Computed values

HSE06+D3(BJ) run on ordered CrTeBr0.5I0.5 in Pmm2, atomically thin sheet, 2 layers thick (remark: doubtful) finished: workfunction = 5.8 eV
TM run on CuPt2Ti(110) in P4/mmm, 9.1 Å thick film finished: workfunction = 4.8 eV
DFT (r2SCAN) run on delta-Ni2Al3(11-20), 8.0 Å thick film finished: workfunction = 4.8 eV
hybrid DFT (HSE06) run on CuAg2Co(11-20) in R3m, 4.1 Å thick film finished: workfunction = 4.1 eV
DFT (r2SCAN) run on GaCo5Mn6(010) in Cmmm, 6.0 Å thick film finished: workfunction = 4.3 eV
DFT-PBEsol run on LaScPt2Zn in I-4m2, (100) surface, 6.1 Å film finished: workfunction = 3.6 eV
DFT-PBEsol run on Zn4Ag4Au5(110) in I4/m, 7.1 Å thick film finished: workfunction = 4.1 eV
DFT (LDA) run on Y4SiAs2Se in I-4m2, (100) surface, 5.7 Å film finished: workfunction = 4.1 eV
HSEsol run on GaZnCuIr, thin film exposing the (100) face, thickness ~10 Å, Au replacing the outermost Cu atoms finished: workfunction = 4.7 eV
AM05 run on Ni8Mo(100) in I4/mmm, 11.2 Å thick film (remark: doubtful: the cells may be in different spin or electronic states, so their differences needn't come from the stated change) finished: workfunction = 4.5 eV
HISS run on RuHf2(110) in P4/mmm, 9.1 Å thick film finished: workfunction = 4.2 eV
PBEsol+D3(BJ) run on BSi2As in I-42d, (110) surface, 7.2 Å film finished: workfunction = 4.5 eV
DFT (LDA) run on Al2Ga3Y(10-10) in P-3m1, 15.7 Å thick film finished: workfunction = 4.3 eV
DFT (r2SCAN) run on HfNbPd, (100) film, about 8 Å thick (on the ordered crystal's own axes), with Pt for the outermost Pd finished: workfunction = 3.7 eV
rev-vdW-DF2 run on Sn2Rh2Sr(100) in I4/mmm, 8.8 Å thick film finished: workfunction = 4.0 eV
DFT-PBEsol run on Cu7Co(010) in P21/m, 3.7 Å thick film finished: workfunction = 4.6 eV